Calculated properties

Ca2ZnSn (Amm2) by DFT (PBE) → cell volume per atom 28.7 A^3/atom
ordered In0.5Ga0.25Al0.25Sb (#1) by DFT (PBE) (remark: doubtful: so small a gap may close between the k-points) → calculated energy band gap 0.03 eV
Hf3S4Se2 (C2/m) by r2SCAN+D3(BJ) → hole eff. mass (directional harmonic avg.) 0.311 m_0
Zr2CuSe4 (I41/amd), neutral Zr vacancy, 28-atom cell by DFT (PBE) → average DOS within approximately ±0.4 eV of the Fermi level 0.202 states/eV per atom
Al4PAs2Sb (P3m1) by DFT (PBE) → enthalpy of formation -0.39 eV atom⁻¹
ordered Sn1.5Si1.5N4 (#6), Bi replacing Si (site 2 of 3), 1 in 6 by AM05 → calculated energy of the lowest unoccupied state relative to the highest occupied state 0.000 eV
LiMg14Zr (Amm2), neutral Mg vacancy (site 2 of 7), 32-atom cell, from the pure elements by r2SCAN meta-GGA → formation enthalpy 1.02 eV
Ag (#166), (10-11) face, 12.3 Å film by SCC-DFTB (tight binding) → calculated energy band gap 0.00 eV [lab value: bulk Ag (phase not stated): band gap 0 eV (a metal, no gap)]
ordered In0.5Ga0.5P (#31) by DFT (PBEsol) → cell volume per atom 22.6 A^3/atom
Al2 B4 N5 P1 (#21) by MACE-MPA-0 (machine-learned potential) → enthalpy of formation -0.72 eV atom⁻¹
N2 Ta1 W1 (#187), P replacing N, 1 in 18 by TPSS → average DOS within approximately ±0.4 eV of the Fermi level 0.389 states/eV per atom
Cd2 S2 Se1 Zn1 (#44), (010) face, 6.1 Å film by DFT (PBEsol) → surface energy 0.48 J m-2